Simulation summary

- CsCl-type ruthenium aluminide: rev-vdW-DF2 (remark: without LO-TO splitting) highest optical phonon frequency at Γ 306 cm-1
- Sb4STe5 in Pm: PET-OMat-S+D3(BJ) (machine-learned potential) K<sub>0</sub> 35 GPa